Formula	Space group	Method	Remark	Heat of formation [eV per atom]
Sc2Hf6AsP3	Amm2, #38	PET-OMAD-S (machine-learned potential)	-	-0.95
Hf5Bi4	I4/m	BEEF-vdW	-	-0.10
LiNbWO6	P-421m	MS2	doubtful: it includes the strain energy of another functional's geometry	-2.39
PtNb2Te6	C2/m, #12	HSE06+D3(BJ)	doubtful: it includes the strain energy of another functional's geometry	-0.48
Nb10Ge7	P-31m, #162	r2SCAN+SOC	-	-0.52
YZn2Al	P6_3/mmc, #194	PBEsol	-	-0.38
Yb3PbC	Pm-3m, #221	BEEF-vdW	-	-0.14
MgMnZn	P4/nmm	HSE06	doubtful: a missing or small moment may come from starting with too little spin, or none	0.74
VIrSi	P-62m, #189	OFR2	doubtful	-0.63
Sc4Pd3	R-3m, #166	SevenNet-0 (machine-learned potential)	-	-0.76
Lu2AsTe	P6_3/mmc, #194	rev-vdW-DF2	doubtful: it includes the strain energy of another functional's geometry	-1.39
Nb2WReS8	Pm, #6	r2SCAN+rVV10	-	-1.11